Computed values

compound; space group; system; method; remark; result
ScPdAuAg; I-4m2; (100) surface, 4.0 Å film; r2SCAN; -; surface formation energy 1.35 J/m^2
LaPt2Zn2; I4/mmm; (100) face, film 6.0 angstroms in thickness; r²SCAN+SOC; doubtful; vacuum work function 3.76 eV
stannite-type CuMn2InSe4; -; neutral Cu-on-Mn antisite defect, vs. pure elements, 32 atoms/cell; PBEsol; -; E_form 0.37 eV
petedunnite (CaZnSi2O6); -; In dopant on a Si site, 1/8 substitution; DD-r²SCANH; doubtful; calculated largest spacing between adjacent energy levels near the Fermi level 4.349 eV
Sc4As3Te; Cmmm; Zr dopant on a Sc site (next to 5 As and 1 Te), 1/16 substitution; HSE06; doubtful: it includes the strain energy of another functional's geometry; substitution energy 0.81 eV
In3Ga2PSb4; Imm2; Sn substituting for Sb (site 1 of 4), 1 in 12; r2SCAN; -; "lattice constant a 4.388 Å; b-axis length 4.423 Å; lattice constant c 31.56 Å; avg. dopant–NN distance (4 neighbors) 2.629 Å; relative change in volume per atom 0.016 %"
Cd4STe3; R3m; neutral Te vacancy (site 1 of 3), 32-atom cell, from the pure elements; HSE06; doubtful: it includes the strain energy of another functional's geometry; E_form 3.01 eV
BaMg2N2O8; P-3; -; r2SCAN; -; E_form -1.44 eV/atom
Al7P2As3Sb2; R3m; Si dopant on a P site (site 2 of 2), 1/8 substitution; optPBE-vdW; doubtful: it includes the strain energy of another functional's geometry; substitution energy 1.62 eV
GeSi3C3Sn; C2; B substituting for C (site 4 of 4), 1 in 12; HSE06; -; "calculated largest spacing between adjacent energy levels near the Fermi level 0.673 eV; calculated occupied-unoccupied gap 0.000 eV"
CuAgZnBr4; P222; -; BLYP; -; "longitudinal sound speed in the polycrystalline material 2.623 km/s; transverse elastic wave velocity in the polycrystal 1.175 km/s; ΘD (elastic) 127.0 K"
VCrRuGa; F-43m; (110) face, film 4.2 angstroms in thickness; SCAN+rVV10; doubtful: it includes the strain energy of another functional's geometry; surface formation energy 2.41 J/m^2
MgLaPd2Ge2; P-3m1; (10-10) face, film 15.0 angstroms in thickness; r2SCAN; -; "average nearest-neighbor distance 2.640 Å; film thickness measured between the outermost atomic centers 13.58 Å; shortest interatomic distance d_min 2.400 Å"
CuNiIrS4; Imma; neutral Cu monovacancy, calculated in a cell of 28 atoms; AM05; -; mean density of states in a window of roughly ±0.4 eV centred on EF 0.522 states/eV per atom
Y2Ge3N4O3; -; (100)-cut slab, ca. 8 Å thick, in the ordered crystal's own setting, outermost N sites occupied by As; HSE06; -; electron affinity 4.79 eV
AgIn; P21/m; (100) surface, 13.0 Å film; HISS; -; calculated band gap Eg 0.00 eV